Simulation summary

Within DFT-r2SCAN, Al2CO (R-3m) is found to have a thermal-expansion term (dE_g/dT)_TE at 300 K of -0.05 meV/K, a zero-point lattice expansion (ZPLE) contribution to the band gap ZPR of -39 meV and a band gap shift at 300 K due to zero-point and thermal lattice expansion of -45 meV.
Within DFT-r2SCAN, Ba2ZrTiO6 (Fm-3m) is found to have a slope of E_g(T) at T = 300 K of -0.23 meV/K, a band gap ZPR of -412 meV, a band gap renormalization at 300 K of -433 meV, a temperature-induced bandgap shift from 0 K to 300 K of -21 meV and an average electronic dielectric constant of 5.10.